Computed values

compound & space group & method & remark & result \\
\hline
rhombohedral MgHgS$_2$ (magnesium mercury sulfide) & R$\bar{3}$m & r²SCAN & - & distance to the next valence band 0.00 eV \\
orthorhombic K$_3$AgGe$_4$ (potassium silver germanide) & Pmmn & r²SCAN & - & energy of formation -0.2 eV/atom \\
tetragonal intermetallic La$_2$NiCu$_3$Sn$_4$ & P$\bar{4}$m2 & r²SCAN & - & states at the Fermi level per eV per atom of its element (La 5d) 0.63; states at the Fermi level per eV per atom of its element (La 4f) 0.10; states at the Fermi level per eV per atom of its element (Ni 3d) 0.78; states at the Fermi level per eV per atom of its element (Cu 3d) 0.11; states at the Fermi level per eV per atom of its element (Sn 5s) 0.061; states at the Fermi level per eV per atom of its element (Sn 5p) 0.37 \\
rhombohedral intermetallic Sc$_3$HfRh$_4$ & R$\bar{3}$m & r²SCAN & metallic, and in good metals electrons carry most of the heat & bulk over shear modulus 5.93; longitudinal sound speed 4.65 km/s; transverse sound speed 1.73 km/s; mean sound speed 1.96 km/s; Debye temperature 228 K; minimum lattice thermal conductivity 0.69 W/(m K) \\
monoclinic intermetallic CaSc$_5$Ga$_6$ & C2/m & r²SCAN & - & absorption of a small sphere in water (400 to 700 nm) 13 μm²/μm³; absorption of a small sphere in water (700 to 1350 nm) 4.5 μm²/μm³ \\
MgCdTeSe & Cc & r2SCAN+rVV10 shifted to the HSE06 gap & - & calculated onset above band gap 0.12 eV; onset of direct absorption at 10 per μm 3.49 eV; direct absorption at 589 nm 0.00 per μm; efficiency of an ideal solar cell 0.5 μm thick by direct absorption 13.2 % \\
tetragonal Mg$_2$Rh$_5$B$_2$P & P4/mbm & r²SCAN & - & volume 12 Å³/atom \\
monoclinic intermetallic La$_3$Au$_3$Ga & C2/m & r²SCAN & - & electrons per atom (filled shells, Ga 4s) 1.3; band centre from the Fermi level (filled shells, Ga 4s) -6.26 eV; electrons per atom (filled shells, Ga 4p) 2.3; band centre from the Fermi level (filled shells, Ga 4p) -2.27 eV \\
orthorhombic Tm$_4$Zn$_5$Ge$_6$ (thulium zinc germanide) & Cmc2$_1$ & r²SCAN & - & resistivity times mean free path along worst axis 215 ×10⁻¹⁶ Ω m² \\
trigonal LiGaPaCl$_6$ (lithium gallium protactinium chloride) & P$\bar{3}$1c & r2SCAN+rVV10 & - & volume 28 Å³/atom \\
orthorhombic Sr$_3$O$_2$(PO$_4$) & Cmc2$_1$ & HSE06 & - & calculated band gap 2.5 eV \\
C14 Laves phase UNi$_2$ & - & r²SCAN & - & states at Fermi level with spin-orbit coupling 1.10 per eV per atom \\
triclinic C$_5$H$_9$CuNO$_5$ & P$\bar{1}$ & r2SCAN+rVV10 & - & electron density of states mass 14 m_e; effective density of conduction states at 300 K 1.4e+21 per cm³; distance to the next conduction band of its spin 2.58 eV; hole density of states mass 21 m_e; effective density of valence states at 300 K 2.4e+21 per cm³; distance to the next valence band of its spin 0.36 eV \\
Ba4InO2 & Ima2 & HSE06 & - & sizes of the largest moments within atomic spheres (In) 0.21 μB \\
trigonal RbMnSbCl$_6$ & P312 & r2SCAN+U+rVV10 & - & field gradient Vzz (Cl) 8.24 ×10²¹ V/m²; field gradient's asymmetry (Cl) 0.96; quadrupole coupling size (Cl) 16.3 MHz; highest NQR line (Cl) 9.30 MHz \\
KHgAuS2 & P2/c & r2SCAN+rVV10 shifted to the HSE06 gap & - & refractive index at 589 nm (along a) 2.52; refractive index at 589 nm (along b) 2.53; refractive index at 589 nm (perpendicular to the ab plane) 2.64 \\
Nb2Mn4Si5 & Ibam & r²SCAN & - & calculated band gap 0.0 eV \\
hexagonal RbV$_3$F$_9$ (rubidium vanadium fluoride) & P6/mmm & r2SCAN+U & - & mean Bader basin volume (Rb) 28.9 Å³; mean Bader basin volume (V) 8.5 Å³; mean Bader basin volume (F) 15.1 Å³ \\
orthorhombic KSr2USe5 & Immm & r2SCAN+rVV10 & - & electron density of states mass 8.1 m_e; effective density of conduction states at 300 K 5.8e+20 per cm³; distance to the next conduction band of its spin 0.00 eV; hole mass 0.95 m_e; hole density of states mass 2.5 m_e; effective density of valence states at 300 K 9.8e+19 per cm³ \\
monoclinic Cs$_2$CeSnS$_4$ (cesium cerium tin sulfide) & P2/m & r2SCAN+rVV10 & - & band centre from the valence band top (filled shells, Sn 5s) -5.05 eV; electrons per atom (filled shells, Sn 5p) 1.6; electrons per atom (filled shells, S 3p) 4.8; band centre from the valence band top (filled shells, S 3p) -2.39 eV \\
monoclinic Sr$_6$As$_2$PSe & P2$_1$/c & r2SCAN+rVV10 & - & states at the Fermi level 0.21 per eV per atom \\
monoclinic Rb$_2$PbNpBr$_8$ (rubidium lead neptunium bromide) & P2/m & r2SCAN+U & - & sizes of spin moments (with spin-orbit coupling, Np) 2.84 μB; net spin moment (with spin-orbit coupling) 2.88 μB per formula unit \\
tetragonal Zr$_4$RhSi (zirconium rhodium silicide) & I422 & r²SCAN & - & nearest neighbours (Rh–Si) 2.69 Å; nearest neighbours (Zr–Rh) 2.82 Å \\
Zr2TiIn & C2/m & r²SCAN & - & net moment 0.0 μB/atom \\